At the r2SCAN+rVV10 level, Al/Pt(111) (single adatom, 1.5% biaxial compression) (remark: this method missed its lab check on metal adatoms; the program warned about an electronic state) shows an adsorption energy referenced to the isolated gas-phase atom (negative if bound) of -5.215 eV.
At the DFT-PBEsol level, a single Pb adatom on Au(100) (remark: the same calculation in r2SCAN+rVV10 missed its lab check on metal adatoms) shows an adsorption energy referenced to the isolated gas-phase atom (negative if bound) of -4.199 eV.